Simulation summary

According to r2SCAN+rVV10, XeF2 on the AlN(0001) surface with 3/4 ML NH2 and 1/4 ML NH3 on the top Al atoms (molecular adsorbate, areal density 1.00 nm⁻²) (remark: the slab has an unscreened polarization field; at best metastable, as a reacted form is lower in r2SCAN+rVV10) has a minimum nonbonded Xe(ads)···H(surf) distance of 3.06 Å and a largest change in xenon-fluorine bond length on adsorption of 0.016 Å.